DFT results

Within r²SCAN+rVV10, the etch step (*C)3SiH + OH(g) → (*C)3Si• + H2O(g) (OH• taking H) on H-covered 4H-SiC(0001) with one adatom bound to each topmost Si (0.98 nm² surface cell) (remark: not checked against measurements; on the hexagonally stacked one of this polytype's two terraces) is found to have a reaction energy ΔEr (free reactants → free products) of -1.31 eV, an adsorbed product complex energy with respect to the isolated reactants of -1.47 eV and a desorption energy E_des of the volatile product of 0.16 eV.
Within r²SCAN, polar orthorhombic (Pca21) HfO2 with Y on 6.25% of the cation sites and F on 3.12% of the anion sites (stress-free, one Hf30Y2O62F2 SQS, homogeneous ferroelectric reversal along the tetragonal-mediated path) (remark: not checked against measurements; the tetragonal structure is distorted) is found to have an energy barrier to polarisation reversal, ΔEb of 78.2 meV per formula unit, an energy difference between the reversed and initial states at fixed dopant positions of 11.4 meV per formula unit and a spontaneous polarisation along c, taken as half the switched charge of 48.4 μC cm⁻².